formula & symmetry & theory & theoretical band-gap energy (incl. SOC) [eV] \\
\hline
tetragonal TaMn$_2$Pt$_3$ & P4/mmm & DFT-r2SCAN & 0.00 \\
Sc6GeTe2Se3 & C2/m & DFT-HSE06 & 0.00 \\
monoclinic Li$_3$Cu$_2$PtO$_6$ & C2/m & DFT-r2SCAN & 0.00 \\
monoclinic Ir$_4$Zn$_5$Ga & C2/m & DFT-r2SCAN & 0.00 \\